Computed values

Formula, Symmetry, System, Method, ⟨dNN⟩ [Å], Ir-site bond length averaged over the 8 nearest neighbours [Å]
intermetallic IrCuAl2, P4/mmm, constrained to the NiCuAl2 lattice, PBEsol, 2.503, 2.541